Computed values

formula & space group & system & method & remark & result \\
\hline
ordered Sr$_{0.5}$Ba$_{0.5}$Se$_{0.5}$Te$_{0.5}$ & #160 & - & HSE06+BSE & - & n(589 nm) with excitonic effects 2.750 \\
Al2In2N2PAs & Pmm2 & - & HISS & - & softest optical mode frequency at q = 0 (negative if unstable) 93.77 cm-1 \\
BaMgPO4F & C2/c & - & PBEsol0 & without LO-TO splitting & highest phonon wavenumber at q = 0 (without LO–TO splitting) 1061 cm-1 \\
ordered SrAgSi$_{0.5}$Ge$_{0.5}$ & #99 & - & PET-MAD-S 1.6 (machine-learned potential) & - & softest optical mode frequency at q = 0 (negative if unstable) 83.44 cm-1 \\
Ba2 Bi1 Cs2 Sb1 & #115 & - & r2SCAN & - & m$_e$* 0.24 m0 \\
AlIn3S2Se4 & P1 & - & LDA & - & E$_f$ -0.6 eV atom⁻¹ \\
Rb2AgNbO4 & I-42m & on the lattice of Rb2KNbO4 & SevenNet-l3i5+D3(BJ) (machine-learned potential) & - & softest optical mode frequency at q = 0 (negative if unstable) -97.83 cm-1 \\
Br3 P1 Sr3 & #221 & - & r2SCAN & - & E$_f$ -2.2 eV atom⁻¹ \\
CuPdAg4 & C2/m & - & HSE06 & - & incompressibility 103 GPa \\
YNiHgGe2 & I-4m2 & - & PBEsol & without LO-TO splitting & highest phonon wavenumber at q = 0 (without LO–TO splitting) 277 cm-1 \\
Al2 B4 Cr1 Mn3 & #8 & - & r2SCAN & doubtful & enthalpy of mixing ΔH$_{mix}$ from the Cmmm end members Mn$_2$AlB$_2$ and Cr$_2$AlB$_2$ -5.881 meV atom⁻¹ \\
NaAuICl & R3m & - & r2SCAN & - & ε(0) 5 \\
Hf1 S4 Sn1 & #82 & - & PBEsol & - & volume 28 A^3/atom \\
ordered Mg$_{0.5}$Zn$_{0.5}$Hf$_{0.5}$Ti$_{0.5}$N$_2$ & #10 & ε$_{biax}$ = +1.2% in the (001) plane & PBEsol & - & theoretical electronic band gap 0.8 eV \\
Ga1 Zr3 & #194 & - & r²SCAN+rVV10 & - & D(E) averaged from about 0.2 eV below to about 0.2 eV above E$_F$ 0.835 states/eV per atom \\
Al1 Au3 Zr2 & #123 & - & PET-OMAD-S (machine-learned potential) & without LO-TO splitting & highest phonon wavenumber at q = 0 (without LO–TO splitting) 249 cm-1 \\
Cd2 Mg1 S1 Se1 Te1 & #8 & - & r2SCAN & - & maximum zone-centre vibrational frequency of the computational cell 332.1 cm-1; enthalpy of mixing ΔH$_{mix}$ from the Imm2 end members MgCd$_2$S$_2$Te and MgCd$_2$Se$_2$Te 1.233 meV atom⁻¹ \\
Se3 Y2 & #12 & ε$_{biax}$ = -1.5% in the (001) plane & PET-OMat-S (machine-learned potential) & without LO-TO splitting & highest phonon wavenumber at q = 0 (without LO–TO splitting) 220 cm-1 \\
La2SbO2 & I4/mmm & - & MS1 & - & D(E) averaged from about 0.2 eV below to about 0.2 eV above E$_F$ 0.165 states/eV per atom \\
Hf1 S2 Se2 Sn1 & #164 & - & rev-vdW-DF2 & - & volume 24 A^3/atom \\
Hf3TaIn8 & I4/mmm & - & MACE-MPA-0 (machine-learned potential) & - & E$_f$ 0.0 eV atom⁻¹ \\
ordered Sc$_{0.25}$Al$_{0.75}$N & #38 & +2% (010) biaxial strain, out-of-plane dimension fixed & M06-HF & - & theoretical smallest direct gap 9.626 eV \\
BaPbMgO2Br2 & Cm & - & r2SCAN & - & softest optical mode frequency at q = 0 (negative if unstable) 60.57 cm-1; average electronic part of the relative permittivity 3.937; directionally averaged long-wavelength refractive index 1.984 \\
ordered RbMg$_{0.5}$Zn$_{0.5}$F$_3$ & #225 & - & PET-MAD-S 1.6 (machine-learned potential) & - & volume 14 A^3/atom \\